First-principles data

YWC₂ (space group Pnma)
functional: r2SCAN meta-GGA
reflectivity (450 nm): 44 %
reflectivity (550 nm): 47 %
reflectivity (633 nm): 48 %
reflectivity (650 nm): 48 %

Mn₆CoRh (space group P4/mmm)
functional: r2SCAN meta-GGA
cell volume per atom: 13.4 Å³/atom

V₂Co₁₂P₇ (space group P6̄)
functional: r2SCAN meta-GGA
electronic DOS at the Fermi energy: 0.23 per eV per atom

FeNi (space group Fd-3m)
functional: r2SCAN meta-GGA
net magnetic moment μ: 1.75 μB/atom
experiment: Fe0.5Ni0.5 (alloy, Fm-3m): saturation moment per atom 1.56 μB (single crystal, 300 K, disordered, volume magnetization)

Pd₅InP (space group P4/mmm)
functional: r2SCAN meta-GGA
PDOS(EF) of palladium 4d orbitals per eV per atom of Pd: 0.11
PDOS(EF) of indium 5s orbitals per eV per atom of In: 0.048
PDOS(EF) of indium 5p orbitals per eV per atom of In: 0.15
PDOS(EF) of phosphorus 3p orbitals per eV per atom of P: 0.19

CaIr₂P₂ (space group P3₂21)
functional: r2SCAN meta-GGA
in-plane (ab) electron effective mass: 1.2 mₑ
effective electron mass in the c direction: 0.82 mₑ

Zr₂CoNi (space group P1̄)
functional: r2SCAN meta-GGA
ρλ along the worst axis: 24.5 ×10⁻¹⁶ Ω m²

dicalcium lead tetraoxide (Ca₂PbO₄) (space group Pbam)
functional: r²SCAN shifted to the HSE06 gap
index of refraction along a at a wavelength of 589 nm: 2.09
refractive index for 589 nm light polarised parallel to the b-axis: 2.14
refractive index at 589 nm for light polarized along c: 2.11

Ba₂Pt (space group P3̄m1)
functional: r²SCAN+rVV10
remark: metallic, and in good metals electrons carry most of the heat
B/G: 2.57
longitudinal sound velocity: 2.04 km/s
S-wave velocity VS: 1.03 km/s
average sound velocity: 1.16 km/s
Debye temperature (ΘD): 97 K
amorphous limit of the lattice thermal conductivity: 0.18 W/m-K

V2Rh3Pd (space group Cmmm)
functional: r2SCAN meta-GGA
principal EFG component Vzz at the V site: -0.39 ×10²¹ V/m²
ηQ(V): 0.45
magnitude of the V quadrupole coupling constant: 0.493 MHz
highest nuclear quadrupole resonance frequency of vanadium: 0.103 MHz
principal EFG component Vzz at the Pd site: 3.10 ×10²¹ V/m²
ηQ(Pd): 0.86

SrMgPdZn (space group R3m)
functional: r2SCAN meta-GGA
unscreened intraband plasma energy: 5.37 eV
smallest principal value of unscreened ħω_p: 3.66 eV
energy of the lowest-lying plasmon: 7.34 eV
plasmonic figure of merit −ε′/ε″ at 633 nm: 1.7
solar absorptivity of the opaque material: 29 %
luminous transmittance T_lum for a 10 nm thin film: 55 %

Hf2Mo3Cr (space group R-3m)
functional: r2SCAN meta-GGA
size of the spin moment per hafnium atom with spin-orbit interaction included: 0.16 μB
size of the spin moment per chromium atom with spin-orbit interaction included: 1.90 μB